First-principles data

DFT (PBEsol) run on tetragonal Sc4FeGa3 (110) surface (P4/mmm), film thickness 6.8 Å finished: surface energy γ = 1.57 J/m^2
HSE06 hybrid DFT run on orthorhombic GaAl4P4As (010) surface (Imm2), film thickness 9.7 Å finished: surface energy γ = 0.96 J/m^2